Computed values

[optB88-vdW//rev-vdW-DF2] the reaction Ti(C2H5)CpCl2* → TiCpCl2* + C2H5* on Al-terminated γ-TiAl(110) (remark: the same calculation in rev-vdW-DF2 missed its lab check; the program warned about an electronic state; the barrier may be far too high, as the path may not begin at the reactant's lowest pose): activation barrier from the adsorbed reactant = 1.24 eV
[LAK on r2SCAN geometries] low-density amorphous InGaZnO4 (5.24 g/cm³), 24 In atoms, pristine structure from quench run 7 (remark: such values missed their lab check, which had only other elements; a learned potential made the glass): mean size of the quadrupole coupling C_Q of ¹¹⁵In (over all) = 204 MHz, mean size of the quadrupole coupling C_Q of ¹¹⁵In (over the 4 bonded to 4 O) = 279 MHz, mean size of the quadrupole coupling C_Q of ¹¹⁵In (over the 14 bonded to 5 O) = 192 MHz, mean size of the quadrupole coupling C_Q of ¹¹⁵In (over the 6 bonded to 6 O) = 180 MHz